Computed values

Crystal, System, Theory, Remark, ¹¹⁵In Fermi contact hyperfine coupling [MHz], ¹¹⁵In A-tensor principal value (smallest by absolute value) [MHz], A_mid(¹¹⁵In) (hyperfine principal value of intermediate magnitude) [MHz], ¹¹⁵In A-tensor principal value (largest by absolute value) [MHz]
non-crystalline In–Ga–Zn oxide with [In]:[Ga]:[Zn] = 5:1:6, "In atom (neighbours O at 2.01, 2.08, 2.18, 2.23 and 2.24 Å; nearest metal Zn at 2.93 Å; 5.02 Å from the defect) at an O vacancy (charge +1; the missing O was bonded to 1 In, 1 Ga and 2 Zn; nearest metals Zn at 1.8 Å, Zn at 1.8 Å, In at 2.6 Å, Ga at 2.9 Å and Zn at 3.5 Å)", LAK on r2SCAN geometries, not checked against measurements; a learned potential made the glass; it may ionize in a larger cell; the isotropic part lacks core polarization; this form is never the stable one in HSE06, 73.2, 70.1, 70.3, 79.2
low-density non-crystalline InGaZnO₄ (mass density 5.53 g/cm³), "In atom (neighbours O at 2.06, 2.13, 2.18, 2.21, 2.22 and 2.33 Å; nearest metal Ga at 3.02 Å; 3.66 Å from the defect) at an O vacancy holding one H (charge 0; as H on metal; the missing O was bonded to 3 In and 1 Ga; nearest metals Ga at 1.9 Å, In at 2.6 Å, In at 2.6 Å, In at 3.2 Å and Ga at 3.2 Å)", HSE06 on r2SCAN geometries, not checked against measurements; a learned potential made the glass; this method's Ga and In couplings were 30 to 70% too small in two measured radicals; the isotropic part lacks core polarization; this form is never the stable one in HSE06, 19.4, 17.1, 17.5, 23.6
non-crystalline In–Ga–Zn oxide with [In]:[Ga]:[Zn] = 1:4:1, "In atom (neighbours O at 2.11, 2.11, 2.13, 2.16, 2.30 and 2.33 Å; nearest metal Ga at 3.03 Å; 3.62 Å from the defect) at an O vacancy (charge +1; the missing O was bonded to 2 Ga and 1 Zn; nearest metals Zn at 1.8 Å, Ga at 1.8 Å, Ga at 2.3 Å, Zn at 3.5 Å and In at 3.6 Å)", HSE06 on r2SCAN geometries, not checked against measurements; a learned potential made the glass; this method's Ga and In couplings were 30 to 70% too small in two measured radicals; the isotropic part lacks core polarization; this form is never the stable one in HSE06, 35.0, 34.3, 34.3, 36.3
amorphous In-Ga-Zn oxide (In:Ga:Zn = 4:2:3), "In atom (neighbours O at 2.05, 2.10, 2.14, 2.14 and 2.29 Å; nearest metal Ga at 2.95 Å; 4.74 Å from the defect) at an O vacancy (charge +1; the missing O was bonded to 1 In, 1 Ga and 2 Zn; nearest metals Ga at 1.7 Å, Zn at 2.1 Å, Zn at 2.2 Å, In at 2.4 Å and Zn at 3.5 Å)", LAK on r2SCAN geometries, not checked against measurements; a learned potential made the glass; the isotropic part lacks core polarization; this form is never the stable one in HSE06, 96.0, 93.0, 93.0, 102
amorphous In-Zn oxide (In:Zn = 2:1), "In atom (neighbours O at 2.10, 2.11, 2.14, 2.17, 2.21 and 2.34 Å; nearest metal Zn at 3.12 Å; 2.91 Å from the defect) at interstitial H (charge 0; as H on metal; nearest metals Zn at 1.8 Å, Zn at 1.9 Å, Zn at 2.4 Å, In at 2.6 Å and In at 2.9 Å)", HSE06 on r2SCAN geometries, a learned potential made the glass; the structure isn't a minimum in HSE06; this method's Ga and In couplings were 30 to 70% too small in two measured radicals; the isotropic part lacks core polarization; this form is never the stable one in HSE06, -44.6, -43.5, -44.1, -46.3
amorphous In-Ga-Zn oxide (In:Ga:Zn = 3:1:1), "In atom (neighbours O at 2.04, 2.11, 2.15, 2.17, 2.24 and 2.25 Å; nearest metal Zn at 2.91 Å; 3.69 Å from the defect) at interstitial H (charge 0; as H on metal; nearest metals Zn at 1.7 Å, In at 1.9 Å, In at 3.4 Å, In at 3.5 Å and Zn at 3.6 Å)", HSE06 on r2SCAN geometries, a learned potential made the glass; the structure isn't a minimum in HSE06; this method's Ga and In couplings were 30 to 70% too small in two measured radicals; the isotropic part lacks core polarization; this form is never the stable one in HSE06, -61.8, -60.9, -61.3, -63.0
non-crystalline In–Ga–Zn oxide with [In]:[Ga]:[Zn] = 4:1:1, "In atom (neighbours O at 2.07, 2.11, 2.16, 2.20 and 2.46 Å; nearest metal In at 3.05 Å; 2.33 Å from the defect) at an O vacancy (charge +1; the missing O was bonded to 4 In; nearest metals In at 2.2 Å, In at 2.3 Å, In at 2.5 Å, In at 2.7 Å and Ga at 3.3 Å)", HSE06 on r2SCAN geometries, not checked against measurements; a learned potential made the glass; it may ionize in a larger cell; this method's Ga and In couplings were 30 to 70% too small in two measured radicals; the isotropic part lacks core polarization; this form is never the stable one in HSE06, 1404, 1366, 1367, 1480
amorphous In-Ga-Zn oxide (In:Ga:Zn = 2:1:1), "In atom (neighbours O at 2.11, 2.13, 2.16, 2.18 and 2.34 Å; nearest metal Zn at 2.96 Å; 2.08 Å from the defect) with the most spin in its sphere at an O vacancy (charge +1; the missing O was bonded to 3 In and 1 Zn; nearest metals In at 2.1 Å, Zn at 2.2 Å, In at 2.2 Å, In at 2.6 Å and Ga at 3.3 Å)", r²SCAN, not checked against measurements; a learned potential made the glass; it may ionize in a larger cell; this method's Ga and In couplings were 30 to 70% too small in two measured radicals; the isotropic part lacks core polarization; this form is never the stable one in HSE06, 1557, 1515, 1516, 1641
"indium gallium oxide (amorphous, 1 In per 2 Ga)", "In atom (neighbours O at 2.06, 2.10, 2.11, 2.17 and 2.30 Å; nearest metal Ga at 2.92 Å; 4.73 Å from the defect) at an O vacancy (charge +1; the missing O was bonded to 2 In and 1 Ga; nearest metals Ga at 1.9 Å, In at 2.1 Å, In at 2.4 Å, Ga at 3.0 Å and Ga at 3.4 Å)", LAK on r2SCAN geometries, not checked against measurements; a learned potential made the glass; the isotropic part lacks core polarization; this form is never the stable one in HSE06, 116, 111, 112, 125
"indium zinc oxide (amorphous, 1 In per 1 Zn)", "In atom (neighbours O at 2.13, 2.14, 2.16, 2.20, 2.31 and 2.43 Å; nearest metal Zn at 3.11 Å; 4.53 Å from the defect) at an O vacancy (charge +1; the missing O was bonded to 3 In and 1 Zn; nearest metals In at 2.1 Å, In at 2.5 Å, Zn at 2.6 Å, In at 2.9 Å and Zn at 3.4 Å)", LAK on r2SCAN geometries, not checked against measurements; a learned potential made the glass; it may ionize in a larger cell; the isotropic part lacks core polarization; this form is never the stable one in HSE06, 83.0, 80.0, 81.0, 89.0
non-crystalline In–Ga–Zn oxide with [In]:[Ga]:[Zn] = 2:1:3, "In atom (neighbours O at 2.02, 2.14, 2.15, 2.20 and 2.20 Å; nearest metal Zn at 2.85 Å; 2.49 Å from the defect) at an O vacancy (charge +1; the missing O was bonded to 1 In, 1 Ga and 2 Zn; nearest metals Ga at 1.8 Å, Zn at 2.2 Å, Zn at 2.3 Å, In at 2.5 Å and Zn at 3.5 Å)", r²SCAN, not checked against measurements; a learned potential made the glass; this method's Ga and In couplings were 30 to 70% too small in two measured radicals; the isotropic part lacks core polarization; this form is never the stable one in HSE06, 66.9, 62.3, 62.8, 75.7
non-crystalline In–Ga–Zn oxide with [In]:[Ga]:[Zn] = 1:3:6, "In atom (neighbours O at 2.04, 2.09, 2.13, 2.16 and 2.21 Å; nearest metal Ga at 2.99 Å; 4.52 Å from the defect) at an O vacancy (charge +1; the missing O was bonded to 4 Zn; nearest metals Zn at 1.8 Å, Zn at 2.1 Å, Zn at 2.7 Å, Zn at 2.8 Å and Ga at 3.5 Å)", r²SCAN, not checked against measurements; a learned potential made the glass; this method's Ga and In couplings were 30 to 70% too small in two measured radicals; the isotropic part lacks core polarization; this form is never the stable one in HSE06, 116, 112, 113, 123
non-crystalline In–Ga–Zn oxide with [In]:[Ga]:[Zn] = 1:2:1, "In atom (neighbours O at 2.08, 2.09, 2.16, 2.18 and 2.25 Å; nearest metal Ga at 3.18 Å; 4.52 Å from the defect) at an O vacancy (charge +1; the missing O was bonded to 1 In, 2 Ga and 1 Zn; nearest metals Ga at 1.8 Å, In at 1.9 Å, Ga at 2.5 Å, Zn at 2.6 Å and Ga at 3.8 Å)", HSE06 on r2SCAN geometries, not checked against measurements; a learned potential made the glass; this method's Ga and In couplings were 30 to 70% too small in two measured radicals; the isotropic part lacks core polarization; this form is never the stable one in HSE06, 87.0, 85.0, 85.0, 90.0
"indium gallium oxide (amorphous, 1 In per 1 Ga)", "In atom (neighbours O at 2.07, 2.10, 2.12, 2.22, 2.33 and 2.40 Å; nearest metal Ga at 2.98 Å; 5.49 Å from the defect) at an O vacancy (charge +1; the missing O was bonded to 2 In and 1 Ga; nearest metals In at 2.0 Å, In at 3.0 Å, Ga at 3.1 Å, Ga at 3.2 Å and Ga at 3.3 Å)", HSE06 on r2SCAN geometries, not checked against measurements; a learned potential made the glass; this method's Ga and In couplings were 30 to 70% too small in two measured radicals; the isotropic part lacks core polarization; this form is never the stable one in HSE06, 51.7, 50.0, 50.4, 54.8
amorphous In-Ga-Zn oxide (In:Ga:Zn = 1:1:4), "In atom (neighbours O at 2.01, 2.09, 2.17, 2.20 and 2.22 Å; nearest metal Zn at 2.67 Å; 4.36 Å from the defect) at an O vacancy (charge +1; the missing O was bonded to 1 Ga and 3 Zn; nearest metals Ga at 1.7 Å, Zn at 1.7 Å, Zn at 2.2 Å, Zn at 2.6 Å and Zn at 2.9 Å)", HSE06 on r2SCAN geometries, not checked against measurements; a learned potential made the glass; this method's Ga and In couplings were 30 to 70% too small in two measured radicals; the isotropic part lacks core polarization; this form is never the stable one in HSE06, 36.7, 35.3, 35.5, 39.2
non-crystalline In–Ga–Zn oxide with [In]:[Ga]:[Zn] = 2:3:1, "In atom (neighbours O at 2.10, 2.13, 2.15, 2.20 and 2.33 Å; nearest metal Ga at 3.14 Å; 2.56 Å from the defect) at an O vacancy (charge +1; the missing O was bonded to 2 In and 1 Ga; nearest metals Ga at 1.6 Å, In at 2.5 Å, In at 2.6 Å, Zn at 2.9 Å and Ga at 2.9 Å)", HSE06 on r2SCAN geometries, not checked against measurements; a learned potential made the glass; this method's Ga and In couplings were 30 to 70% too small in two measured radicals; the isotropic part lacks core polarization; this form is never the stable one in HSE06, 656, 623, 628, 717